DFT results

Crystal  Space group  Theory  Phonon-limited resistivity at 77 K by Ziman's formula in r2SCAN, with any correction for spin-orbit coupling [μΩ cm]
tetragonal Sn₃GaSc₂  I4₁/amd  the Boltzmann equation for a metal (r²SCAN, scaled by Ziman's formula, with PBEsol's spin-orbit correction)  4.94
hexagonal GaRhTa  P6̄2m  the Boltzmann equation for a metal (r²SCAN, scaled by Ziman's formula, with PBEsol's spin-orbit correction)  15.14
C49 HfSi2  Cmcm  the Boltzmann equation for a metal (r²SCAN, scaled by Ziman's formula, with PBEsol's spin-orbit correction)  1.94
tetragonal GaHf₂  I4/mcm  the Boltzmann equation for a metal (r²SCAN, scaled by Ziman's formula, with PBEsol's spin-orbit correction)  7.18